DFT results

Task: estimate the r2SCAN result for neutral antisite cesium on the potassium sublattice in Cs₃KS₂ (P4̄m2, #115) (24-atom host supercell, chemical potentials taken from the elemental phases).
Answer: formation energy E_f -0.10 eV

Task: estimate the MACE-MPA-0 (machine-learned potential) result for N substituting for S in Sc2GeS (R-3m) (1 in 7).
Answer: substitution energy E_sub 1.23 eV

Q: What does r2SCAN give for TaNbRh₆ (P4/mmm, #123)?
A: The DOS near EF (about ±0.4 eV) is 0.573 states/eV per atom and the ΔH_mix relative to TaRh₃ (Pm3̄m) and NbRh₃ (Pm3̄m) is 0.748 meV atom⁻¹.

Q: What does PBEsol+SOC give for the (110) face of RhCo₄Ga₅ (P4/mmm, #123) (4.1 Å thick)?
A: The E_vac − EF is 4.81 eV.

Q: What does HSE06 give for the (100) face of SrCaSi₄ (I4̄m2, #119) (4.3 Å thick) (remark: doubtful: it includes the strain energy of another functional's geometry)?
A: The surface energy per unit area is 0.88 J/m².

Q: What does r²SCAN+D3(BJ)-ATM give for the (100) face of Pd₂CuAl (I4/mmm, #139) (12.0 Å thick)?
A: The surface energy per unit area is 1.94 J/m².

Q: What does LDA give for a fluorine atom occupying a carbon lattice site (site 1 of 3) in Ti₃MoC₃N (R3m, #160) (on 1 of 12 sublattice sites)?
A: The DOS near EF (about ±0.4 eV) is 0.365 states/eV per atom.

Task: estimate the HISS result for a (100) film of Pd5Au7 (about 13 Å thick ({10-12} on the underlying hexagonal axes)).
Answer: E_vac − EF 5.23 eV

Q: What does PET-OMat-S (machine-learned potential) give for CuAg₃Sb₄ (Cm, #8)?
A: The E_f is 0.12 eV per atom.

Q: What does PBEsol give for Mg₂Zn₃S₂Te₃ (R3m, #160)?
A: The E_f is -0.69 eV per atom.

Q: What does HSE06 give for the (010) surface of Au3InSbBi (P21/m) (8.2 Å film)?
A: The E_vac − EF is 4.06 eV.

Q: What does LDA give for Hf substituting for Sc in Rb2YScSe4 (P2/m) (1 in 4) (remark: doubtful)?
A: The total spin magnetic moment of the cell is 0.000 Bohr magnetons and the maximum site-projected spin moment is 0.000 Bohr magnetons.

Q: What does PBEsol give for the (112̄0) face of Na₃SmBr₆ (R3̄, #148) (3.7 Å thick)?
A: The conduction band minimum below the vacuum level is 5.95 eV.

Q: What does r²SCAN+D3(BJ)-ATM give for a nanosheet of WMo₃ReS₁₀ (Cm, #8) (1L)?
A: The E_f is -0.86 eV per atom.

Q: What does PET-MAD-S 1.6 (machine-learned potential) give for the (100) face of SrMg₂PtGe (I4mm, #107) (8.8 Å thick)?
A: The surface energy per unit area is 1.04 J/m².

Task: estimate the HSE06 result for the (101̄0) face of Y₃PdIn₂Al₃ (P6̄2m, #189) (6.2 Å thick).
Answer: DOS near EF (about ±0.2 eV) 0.707 states/eV per atom

Task: estimate the PBEsol result for V₃Ir (Fm3̄m, #225).
Answer: DOS near EF (about ±0.2 eV) 0.739 states/eV per atom and average vF 2.653 10⁵ m/s

Q: What does HSE06 give for a cadmium atom occupying a sodium lattice site in NaInGe (F4̄3m, #216) (on 1 of 8 sublattice sites)?
A: The DOS near EF (about ±0.4 eV) is 0.118 states/eV per atom.

Q: What does PET-MAD-S 1.6+D3(BJ) (machine-learned potential) give for GaAl₃InBP₆ (Cm, #8)?
A: The volume per atom is 19.5 A^3/atom.

Q: What does PET-OMat-S (machine-learned potential) give for a copper atom occupying a silver lattice site in ZrNi₄Ag (F4̄3m, #216) (on 1 of 4 sublattice sites)?
A: The substitution energy E_sub is -0.07 eV.

Task: estimate the HSE03 result for a manganese atom occupying a copper lattice site (next to 4 Ag and 8 Al) in AgCu₃Al₁₂ (Fmmm, #69) (on 1 of 6 sublattice sites).
Answer: DOS near EF (about ±0.4 eV) 0.284 states/eV per atom, spin polarisation in the vicinity of the Fermi level -7.58 %, total spin magnetic moment of the cell 4.048 Bohr magnetons and maximum site-projected spin moment 4.122 Bohr magnetons

Task: estimate the SevenNet-0 (machine-learned potential) result for the (10-10) surface of Ba2Cu6P3 (P-62m) (20.0 Å film) (remark: doubtful: the cells may differ in a second way, such as a distortion that only some of them made, so their differences needn't come from the stated change).
Answer: surface energy per unit area 0.36 J/m²

Task: estimate the HSE06 result for an arsenic atom occupying a copper lattice site in chalcopyrite copper aluminum selenide (doped with 12.5% arsenic).
Answer: calculated largest eigenvalue gap in the neighborhood of the Fermi level 1.655 eV and calculated energy gap between occupied and unoccupied states 1.655 eV
As measured, undoped CuAlSe2 (chalcopyrite, I-42d) has a band gap of 2.67 eV.

Q: What does optB88-vdW give for BaSrPd₂Te₂ (Pc, #7)?
A: The orientationally averaged effective hole mass (harmonic average) is 0.453 m_0.